Calculated properties

At the CHGNet 0.3.0+D3(BJ) (machine-learned potential) level, ordered W0.75Mo0.25Se2 in Imm2, #44 (+1% biaxial strain in the (001) plane) shows a total energy per atom referenced to zero strain of 1.275 meV atom⁻¹ and a mean in-plane stress (negative in compression) of 1.003 GPa.

At the EAM (force field) level, ordered W0.5Mo0.5Co3 in P-6m2, #187 (+5.4% shear strain between [1-100] and [0001]) shows a total energy per atom referenced to zero strain of -23.24 meV atom⁻¹ and a tangential stress of 2.029 GPa.

At the PET-MAD-S 1.6 (machine-learned potential) level, Cs2NaBiI6 in Fm-3m (+1.5% biaxial strain in the (111) plane, other dimensions held) shows a total energy per atom referenced to zero strain of 1.952 meV atom⁻¹ and a mean in-plane stress (negative in compression) of 0.416 GPa.

According to BLYP, Na6S5O in P31m, #157 (-1% biaxial strain in the (0001) plane) has a total energy per atom referenced to zero strain of 0.910 meV atom⁻¹ and a mean in-plane stress (negative in compression) of -0.615 GPa.